Simulation summary

Task: estimate the RPBE on r2SCAN geometries result for As on Ru's site at the coherent twin boundary on (10-11) in ruthenium metal (Ru) in P63/mmc, No. 194 (remark: not checked against measurements).
Answer: ΔE_seg (smaller-volume site in the fault plane, negative = segregation favored) -0.757 eV

Task: estimate the PBEsol on rescaled r2SCAN geometries (VASP) result for the P vacancy at the antiphase boundary on (110) in gallium(III) phosphide (GaP) in F-43m, No. 216 (after sliding sideways from the ideal structure, charge +1) (remark: not checked against measurements; the reference site may not be converged).
Answer: segregation energy at the site closest to the fault plane (negative = bound) -0.661 eV

Q: What does HSE06 on r2SCAN geometries give for As on In's site at the I1 stacking fault on (0001) in InN in P63mc (charge 0) (remark: not checked against measurements; the reference site may not be converged; the charge may not stay on the guest)?
A: The segregation energy at the site closest to the fault plane (negative = bound) is -0.056 eV and the ΔE_seg (most favorable site near the fault, negative = segregation favored) is -0.074 eV.

Q: What does r2SCAN give for Sc on Pt's site at the intrinsic stacking fault on (111) in platinum (Pt) in Fm-3m, No. 225 (remark: not checked against measurements)?
A: The segregation energy at the site closest to the fault plane (negative = bound) is -0.085 eV and the ΔE_seg (most favorable site near the fault, negative = segregation favored) is -0.120 eV.